{"formula": "Sc4In5", "sg": "I4/mmm", "xc": "r2SCAN", "elastic constant (C11) [GPa]": 99.0, "elastic constant (C12) [GPa]": 45.2, "elastic constant (C13) [GPa]": 52.5, "elastic constant (C33) [GPa]": 106, "elastic constant (C44) [GPa]": 56.5, "elastic constant (C66) [GPa]": 19.6}
{"formula": "Y2Au3ZnAl4", "sg": "P-4m2", "xc": "r2SCAN", "elastic constant (C11) [GPa]": 167, "elastic constant (C12) [GPa]": 57.2, "elastic constant (C13) [GPa]": 91.5, "elastic constant (C33) [GPa]": 152, "elastic constant (C44) [GPa]": 44.2, "elastic constant (C66) [GPa]": 39.4}
{"formula": "La2CuFeO6", "sg": "P21/c", "xc": "r2SCAN+U", "elastic constant (C44) [GPa]": 76.5, "elastic constant (C55) [GPa]": 87.2, "elastic constant (C66) [GPa]": 79.5, "elastic constant (C15) [GPa]": 1.3, "elastic constant (C25) [GPa]": 1.6, "elastic constant (C35) [GPa]": -2.8}
{"formula": "Cu2GeTeS2", "sg": "Imm2", "xc": "r2SCAN", "elastic constant (C11) [GPa]": 127, "elastic constant (C12) [GPa]": 30.3, "elastic constant (C13) [GPa]": 56.8, "elastic constant (C22) [GPa]": 131, "elastic constant (C23) [GPa]": 53.1, "elastic constant (C33) [GPa]": 100}